Q: What does r²SCAN give for Zn₂AuCu₅Y₈ (space group I4/mmm)?
A: The calculated band gap is 0.00 eV.

Q: What does DFT-LDA give for Ba₄PBiO (100) (space group I4mm) (12.8-Å-thick slab)?
A: The calculated band gap is 0.00 eV.

Q: What does N12 give for Bi₂AlGa (11-20) (space group R3m) (4.5-Å-thick slab)?
A: The calculated band gap is 0.85 eV.

Task: estimate the HSE12s result for the (010) surface of AuZn5 (space group P21/m) (12.0 Å film).
Answer: calculated band gap 0.00 eV

Task: estimate the SG4 result for Sn₂AlPd₆ (10-10) (space group P-62m) (6.1-Å-thick slab).
Answer: calculated band gap 0.00 eV

Task: estimate the HSE result for SnNb₄Se₈ (001) (space group F-43m) (5.3-Å-thick slab).
Answer: calculated band gap 0.00 eV

Q: What does optPBE-vdW give for SnPtSc₂ (110) (space group P4/mmm) (4.6-Å-thick slab)?
A: The calculated band gap is 0.00 eV.

Task: estimate the HSE result for In₅TiSc₄ (space group P4/mmm).
Answer: calculated band gap 0.00 eV